Simulation summary

α-quartz SiO2, Al–F defect pair (Al_Si–F_i), charge -1, C1 symmetry, atom: the defect's F, with 1 Si and 1 O as neighbours; r2SCAN; Einstein frequency along the stiffest axis (all other atoms fixed): 497 1/cm; single-atom vibrational frequency along the axis of intermediate stiffness with all other atoms frozen: 333 1/cm; Einstein wavenumber along the softest principal axis (all other atoms fixed): 226 1/cm
adsorbate-free W (110) facet, Al atom (in C4H10AlO; bonded to O and C, and to 2 W of the surface) of the adsorbed product of the step AlMe2(OiPr) → AlMe(OiPr)* + Me*, coverage 0.88 per nm²; PBEsol ΔSCF on r2SCAN+rVV10 geometries (remark: not checked against measurements; the product may have lower forms); core-level Al 2p3/2 binding-energy shift (relative to Al bonded to O and 2 C in gaseous AlMe2(OiPr), after adding the adsorbate-free surface's work function): -1.73 eV
GaN(10-10) + 6.1 H/nm² (adsorbed on the bare surface), removal of one surface atom as NH3(g), 0.99 nm² cell; HSE06//r2SCAN+rVV10 (remark: not checked against measurements; an upper bound); energy cost of removal at the easiest site found, with any ligands abstracted from the surface: 3.58 eV
cerium-doped cubic SrTiO3 (space group Pm-3m), 12.5% Ti-site substitution, 2.1×10²¹ cm⁻³, periodic array of neutral dopants, at the undoped r2SCAN lattice, no spin-orbit coupling; TASK on r2SCAN geometries (remark: not checked against measurements; forms that distort the whole host were lower); Ev(doped) − Ev(undoped) for the lowest sublevel of the split edge: -0.174 eV; spectral weight of the lowest VBM-derived level: 10 %; dopant-induced energy shift of the second-lowest-lying state split from the valence-band edge: -0.073 eV; weight of the second-lowest split VBM level in the spectral function: 87 %
gas-phase protolysis WH2Cp2 + CH3CH(CH3)OH → WH(CH3CH(CH3)O)Cp2 + H2; transition-state theory with Eckart tunneling on PW6B95-D3(BJ)//ωB97X-D3(BJ) (remark: the same calculation in ωB97M-V missed its lab check on rates); log10 k_HPL at 100 °C (k in cm³/molecule/s): -46.1; log10 k_HPL at 200 °C (k in cm³/molecule/s): -39.7; log10 k_HPL at 300 °C (k in cm³/molecule/s): -35.5; log10 k_HPL at 400 °C (k in cm³/molecule/s): -32.4
gaseous Hf(NH2)2, name: diamidohafnium; binary-encounter-Bethe (BEB) theory on G0W0 levels//ωB97X-D3(BJ) (remark: not checked against measurements; the spin-orbit correction may lower a closed shell slightly too much); peak electron-impact total ionization cross section (TICS): 12.1 Å²; peak position of the electron-impact ionization cross section: 61 eV
single Al atom on free-standing ML 1T-HfS2 with a top-bottom S vacancy pair at the shortest possible separation, at the transition state for passing through; r2SCAN+rVV10; distance of closest approach between Al and S atoms: 2.60 angstrom
platinum diffusing along a symmetric Σ3 (111)[1-10] tilt boundary in FCC copper; r2SCAN (remark: this method missed its lab check); activation energy for diffusion along [1-10] (including any defect formation energy): 2.23 eV; activation energy for diffusion along [11-2] (including any defect formation energy): 2.23 eV; minimum activation energy over directions, referenced to bulk diffusion: -0.08 eV; lowest grain-boundary diffusion activation energy relative to bulk, including the segregation energy: -0.06 eV
surface reaction CH3CH(CH3)OH(ad) → CH3CH(CH2)OH(ad) + H(ad) on ethylbenzene-modified Ru(0001) (1.3 molecules nm⁻²), 1.59 nm² cell, PhEt: ethylbenzene; harmonic transition-state theory on rev-vdW-DF2 (remark: this method missed its lab check on clean surfaces' barriers; any barrier to entering the layer is left out; may be too fast, as any rise to the separated fragments isn't counted); log10 of the probability of reaction per impinging gas molecule at 300 °C, provided the layer does not block it: -2.8
amorphous In-Zn oxide (In:Zn = 1:2), O atom (bonded to 3 In and 1 Zn at 2.01 to 2.23 Å), defect-free, quenched sample 5; LAK on r2SCAN geometries (remark: such values missed their lab check; a learned potential made the glass); ¹⁷O quadrupole coupling C_Q (eQV_zz/h): 2.00 MHz
Si, S–Sn defect pair (S_Si–Sn_Si), charge +1, spin 1/2, about C3v symmetry, nucleus: S with 3 Si at 2.41 to 2.42 Å and 1 Sn at 2.65 Å, part of the defect, 2.41 Å from the atom with the most spin; HSE06 (remark: probably depends on the cell's size); ³³S nuclear quadrupole coupling constant: 7.08 MHz; electric field gradient asymmetry parameter: 0.00; spin-up minus spin-down electron count in the atom's Voronoi cell: 0.044 electrons; site-projected net spin of s character (PAW sphere): 0.053 electrons; Np↑ − Np↓ in the atom's PAW sphere: -0.018 electrons; d contribution to the site's PAW-sphere spin magnetisation: 0.001 electrons
3C-SiC(001)-2×1 with H on all other surface sites, reaction CH3* + H* → CH4(g) (recombinative desorption) at the two atoms of one dimer (Si-CH3 and Si-H), 1.52 nm² cell; r2SCAN+rVV10 (remark: other bonds change too); change in activation barrier due to zero-point energy: -0.12 eV; zero-point correction to ΔE_rxn, to the separated products: -0.06 eV
AlAs [F-43m], recoiling Al atom, bonded to 4 As, 144-atom cell at 0 K, kicked along [1 1 0.17], 28° from pointing at a bonded neighbour, on a line that passes 0.5 Å from the Al atom 4.0 Å ahead; r2SCAN molecular dynamics (remark: not checked against measurements); total formation energy of the relaxed defects left by a recoil of 17.2 eV: 5.43 eV
bare Ge(100), with buckled dimers (p(2×2)), In atom (in CH3In; bonded to C, and to 2 Ge of the surface) of the adsorbed product of the step InMe2* → InMe* + Me* (earlier: InMe3 dissociates at its bond to Me), coverage 0.78 per nm²; HSE06 ΔSCF on r2SCAN+rVV10 geometries (remark: not checked against measurements; the product may have lower forms); indium 3d5/2 core-electron binding energy relative to that of In bonded to 3 C in an isolated In(CH₃)₃ molecule: -1.44 eV
Al(iPr-amd)Cl2 on the Al-terminated NiAl(100) surface, iPr-amd: N,N'-diisopropylacetamidinate; optB88-vdW//rev-vdW-DF2 (remark: the same calculation in rev-vdW-DF2 missed its lab check); Ead (negative = bound): -2.77 eV; formation energy w.r.t. Al(s) + CH4(g) + NH3(g) + HCl(g) + H2(g): -0.13 eV
gaseous ZrCl2(OH), name: dichloro(hydroxo)zirconium; G0W0@ωB97X-D3(BJ)//ωB97X-D3(BJ) (remark: not checked against measurements); binding energy of occupied level 7 counted down from the HOMO, degenerate levels counted once: 13.4 eV; binding energy of occupied level 8 counted down from the HOMO, degenerate levels counted once: 17.7 eV; binding energy of occupied level 9 counted down from the HOMO, degenerate levels counted once: 24.3 eV; binding energy of occupied level 10 counted down from the HOMO, degenerate levels counted once: 30.7 eV; binding energy of occupied level 11 counted down from the HOMO, degenerate levels counted once: 37.5 eV; binding energy of occupied level 12 counted down from the HOMO, degenerate levels counted once: 38.3 eV
amorphous In-Ga oxide (In:Ga = 1:2), In atom (bonded to 5 O; to 6 O without the defect; 2.44 Å from the defect) at an O vacancy (charge 0; the missing O was bonded to 3 In and 1 Ga; nearest metals In at 1.7 Å, Ga at 2.1 Å, In at 2.3 Å, In at 2.4 Å and Ga at 3.0 Å); r2SCAN (remark: such values missed their lab check, which had only other elements; a learned potential made the glass); ¹¹⁵In nuclear quadrupole coupling constant (C_Q): -244 MHz; quadrupolar asymmetry parameter ηQ: 0.41
tetragonal rutile SnO2, Ag-for-Sn substitution, net spin 0 μB at charge +1 and 1 μB at charge 0; DD-r2SCAN + one-dimensional multiphonon theory with HSE06 coupling (remark: a lower electronic state was found; other routes probably dominate; such values missed their lab check badly, and real capture can be far faster); direct non-radiative multiphonon capture cross-section for holes at 300 K, defect initially in charge state 0: 2.6e-19 cm²
amorphous indium gallium zinc oxide with an atomic ratio of In:Ga:Zn = 4:1:1, O atom (bonded to 3 In; 3.76 Å from the defect) at an O vacancy with one H 2.6 Å away (charge -1; as H on metal; the missing O was bonded to 3 In and 1 Zn; the metals nearest to the vacant site are Ga at 1.7 Å, In at 1.7 Å, In at 2.5 Å, In at 2.9 Å and Zn at 3.2 Å); r2SCAN (remark: such values missed their lab check; a learned potential made the glass; metals trap two of the electrons, and in HSE06 such forms are almost never as stable as charge +1); ¹⁷O quadrupole coupling C_Q (eQV_zz/h): 5.86 MHz; quadrupolar asymmetry parameter ηQ: 0.66
TiSi2 [Cmcm], Cd-for-Ti substitution; PBEsol on r2SCAN geometries (remark: not checked against measurements); solution energy of Cd relative to bulk Cd and bulk Ti: 5.23 eV
AlN, Ca–Ca defect pair (Ca_Al–Ca_Al), charge 0, spin 1, about C1 symmetry, nucleus: Al with 4 N at 1.85 to 1.95 Å, 4.93 Å from the atom with the most spin; DD-PBE0 on HSE06 geometries; quadrupole coupling constant CQ(²⁷Al): 9.93 MHz; spin-up minus spin-down electron count in the atom's Voronoi cell: -0.001 electrons
P42/nmc Hf0.5Zr0.5O2 containing 3.12% uncompensated V_O per O site, clamped to the polar phase's (111) plane at +2% biaxial strain, in its own lowest orientation, one quasi-random Hf16Zr16O62 cell; HSE06 on r2SCAN+rVV10 geometries (remark: not checked against measurements; the tetragonal cell is distorted, and is tetragonal only on average); offset of the highest occupied level from that of the polar Pca2_1 film, aligned at the anions: 0.39 eV; CBM relative to the polar Pca21 film's CBM, anion-aligned: 0.05 eV
amorphous indium gallium zinc oxide with an atomic ratio of In:Ga:Zn = 3:2:1, In atom (bonded to 6 O; 3.43 Å from the defect) at interstitial H (charge +1; as a hydroxyl; nearest metals Ga at 2.5 Å, In at 2.6 Å, Ga at 2.6 Å, In at 2.7 Å and In at 2.8 Å); r2SCAN (remark: not checked against measurements; a learned potential made the glass; without the cell's charged background, about 0.2 eV higher per unit of positive charge; with the core hole its sign may differ); In 1s binding energy shift in the initial-state approximation, relative to the In mean in the pristine film: -0.23 eV; In 1s binding energy shift in the initial-state approximation, relative to the same atom without the defect: -0.03 eV
extra Ge atom in organosilicate low-k glass (SiCOH) with one methyl group bonded to each Si, charge +1, Fermi level at mid-gap, mean over cells' lowest sites; r2SCAN+rVV10 on r2SCAN geometries (remark: not checked against measurements; the glass is a bond-switching model); insertion energy relative to bulk Ge: 3.37 eV; incorporation energy relative to an isolated Ge atom: -0.69 eV